One CO2 molecule in normal-density amorphous SiO$_{2}$ generated by bond switching was studied in transition-state theory on r2SCAN on r2SCAN+rVV10 geometries (remark: not checked against measurements; the glass is a bond-switching model; may hold only below about 10^4 Pa; uncertain by an order of magnitude or more; a real film may be far more permeable), where its log10 P (P in mol m⁻¹ s⁻¹ Pa⁻¹, dilute gas, 25 °C, median of 5 cells) equals -32.6.